DFT results

| Compound | Symmetry | System | Theory | Result |
|---|---|---|---|---|
| Al4SiC4 | P63mc | +1% uniaxial strain along [1-100] | PET-OMat-S+D3(BJ) (machine-learned potential) | energy relative to the unstrained structure 1.066 meV per atom; uniaxial stress (tension positive) 3.068 GPa |
| MgHgO2 | R-3m | +1.2% uniaxial strain along [0001] | PBEsol | energy relative to the unstrained structure 2.224 meV per atom; uniaxial stress (tension positive) 4.511 GPa |
| CaC2-type barium dioxide | - | +1.2% shear strain between [001] and [110] | PET-OMat-S+D3(BJ) (machine-learned potential) | energy relative to the unstrained structure 0.217 meV per atom; shear stress 0.329 GPa |
| In4S2Te3Se | #1 | +2% biaxial strain in the (010) plane | SevenNet-0 (machine-learned potential) | energy relative to the unstrained structure 1.836 meV per atom; mean biaxial stress (tension positive) 0.457 GPa |
| ordered Ga0.25Al0.75N | #38 | +2% uniaxial strain along [100] | PET-MAD-S 1.6+D3(BJ) (machine-learned potential) | energy relative to the unstrained structure 4.162 meV per atom; uniaxial stress (tension positive) 6.216 GPa |
| RuPd5 intermetallic | #189 | +1.5% uniaxial strain along [11-20] | MACE-MPA-0 (machine-learned potential) | energy relative to the unstrained structure 1.505 meV per atom; uniaxial stress (tension positive) 2.107 GPa |
| GaS | Pnnm | +2% uniaxial strain along [100] | PBEsol | energy relative to the unstrained structure 0.086 meV per atom; uniaxial stress (tension positive) 0.066 GPa |
| B2NAs | #115 | -1.6% uniaxial strain along [001] | PBEsol | energy relative to the unstrained structure 3.090 meV per atom; uniaxial stress (tension positive) -6.385 GPa |